ZrCoCu<sub>2</sub> (I4/mmm, No. 139) by r²SCAN (remark: without LO-TO splitting) => maximum zone-center phonon frequency (no LO-TO splitting) 246 cm⁻¹